Simulation summary

1. intermetallic Ba₆Ag₅ in Immm, orthorhombic: r2SCAN shear modulus G 10 GPa, Young's modulus of elasticity 26 GPa
2. Ho3Tl in Pm-3m: r2SCAN (remark: 4f moments left out) max. atomic moment 0.37 μB, μ_0M_s 0.17 T, abs(P(EF)) 43 %, energy of the lowest non-ferromagnetic order relative to the ferromagnetic state 17 meV per magnetic atom
3. Mg₃InV₁₆O₃₆ (magnesium indium vanadium oxide) in I4, tetragonal: r²SCAN+U theoretical energy band gap 0.60 eV
4. TiV₂Mo₃B₄ (titanium vanadium molybdenum boride) in Amm2, orthorhombic: r2SCAN mass per unit volume 7.41 g/cm^3, energy above the convex hull of competing phases 2 meV atom⁻¹, E_coh per atom 6.28 eV per atom, N(EF) 0.29 per eV per atom
5. CaGa₂Se₄ (calcium gallium selenide) in P-3m1, trigonal: HSE06 theoretical energy band gap 0.82 eV
6. intermetallic Mg₄Hg₃Sn(111) in P4/mmm, tetragonal: r2SCAN γ_surf 0.58 J m⁻²
7. Rb2NaZn2H5C4O14 in P21/c: r2SCAN bulk modulus B 43 GPa
8. intermetallic Ti₃Pd₇(100) in C2/m, monoclinic: r2SCAN workfunction 3.61 eV